Calculated properties

## SiSO [I212121]
DFT (PBEsol) results
remark: doubtful: the cell and its end members may not have kept one structure
energy of mixing from SiS2 and SiO2 in the I-42d structure: 98.98 meV/atom

## Si2SO3 [C2]
AM05 results
remark: doubtful: it includes the strain energy of another functional's geometry
energy of mixing from SiS2 and SiO2 in the I-42d structure: 62.96 meV/atom